Computed values

WSi2 (I4/mmm), Mg on W's site, rich limits set by the pure elements or spontaneous vacancies, ignoring other compounds by optB86b-vdW on r2SCAN geometries (remark: not checked against measurements; may not be converged with the cell's size) → solution energy (W-rich, Mg from bulk Mg) 2.76 eV, solution energy (Si-rich, Mg from bulk Mg) 1.84 eV
one extra Cu atom in porous carbon-doped silicon oxide (SiCOH) with two methyl groups for each three Si, defect charge -1, E$_F$ at mid-gap, mean over cells (lowest-energy site in each) by HSE06 on r2SCAN geometries (remark: not checked against measurements; the glass is a bond-switching model) → solution energy (against a free Cu atom) 1.27 eV
Nb$_2$N (P-31m), Co incorporated on the N sublattice, most stable of the symmetry-inequivalent sites by optB86b-vdW on r2SCAN geometries (remark: not checked against measurements) → solution energy (against bulk Co and N2) 5.57 eV
added Ru atom in a-HfSiO$_4$, defect charge +2, E$_F$ at mid-gap, mean over cells (lowest-energy site in each) by HSE06 on r2SCAN geometries (remark: not checked against measurements; a learned potential made the glass) → solution energy (against a free Ru atom) -3.07 eV
added Mo atom in a-AlN, defect charge +3, E$_F$ at mid-gap, mean over cells (lowest-energy site in each) by HSE06 on r2SCAN geometries (remark: not checked against measurements; a learned potential made the glass) → solution energy (against a free Mo atom) -1.74 eV
phosphosilicate glass (PSG) with P:Si = 1:8 (Si$_{32}$P$_4$O$_{74}$ model), one Ne atom, lowest-energy site in one cell, centered 3.08 Å from the nearest atom of the pristine glass, shortest contact Ne–O 3.09 Å by r2SCAN on r2SCAN+rVV10 geometries (remark: not checked against measurements; the glass is a bond-switching model) → solution energy (from the free gas, negative if bound) -0.06 eV
ScAl$_3$ (Pm-3m), S at an interstitial site, lowest-energy site, S coordinated by 5 Al, host Al pushed off lattice sites, relative to S$_2$ gas by RPBE on rescaled r2SCAN geometries (remark: not checked against measurements) → solution energy (without zero-point energy) 1.62 eV, solution energy (with zero-point energy from r2SCAN) 1.64 eV
V$_2$N (P-31m), Cu incorporated on the N sublattice, most stable of the symmetry-inequivalent sites by optB86b-vdW on r2SCAN geometries (remark: not checked against measurements) → solution energy (against bulk Cu and N2) 6.89 eV
WN (Pm-3m), Zn on W's site, rich limits set by the pure elements or spontaneous vacancies, ignoring other compounds by PBEsol on r2SCAN geometries (remark: not checked against measurements) → solution energy (W-rich, Zn from bulk Zn) 2.85 eV, solution energy (N-rich, Zn from bulk Zn) 1.76 eV
amorphous SiBCN with 8% H and one added Ga atom, net charge 0, mean of per-cell minimum-energy sites by DD-PBE0 on r2SCAN geometries (remark: not checked against measurements; the glass is a bond-switching model; the guest binds to a flaw of the glass in some cells; the glass settled further in some cells) → solution energy (against a free Ga atom) -2.28 eV
an extra Ga atom in amorphous Ta2N, relaxed from the largest voids, mean over sites by RPBE on r2SCAN geometries (remark: not checked against measurements; a learned potential made the glass) → solution energy (against bulk Ga) -0.10 eV
an extra Ir atom in amorphous Ta4N5, relaxed from the largest voids, mean over sites by PBEsol on r2SCAN geometries (remark: not checked against measurements; a learned potential made the glass; the glass settled further at some sites) → solution energy (against bulk Ir) 0.75 eV